HfZr (space group P3̄m1); PW91 (remark: doubtful: it includes the strain energy of another functional's geometry); energy of mixing from Zr and Hf in the P6/mmm structure -39.77 meV/atom